DFT results

According to EAM (force field), orthorhombic Ag₇Pt₃ (Pmm2, #25) (remark: without LO-TO splitting) has a maximum zone-center phonon frequency (no LO-TO splitting) of 186 1/cm.
According to SevenNet-0+D3(BJ) (machine-learned potential), rhombohedral Na₂PdCl₆ (disodium hexachloropalladate) (R-3, #148) (remark: without LO-TO splitting) has a maximum zone-center phonon frequency (no LO-TO splitting) of 317 1/cm.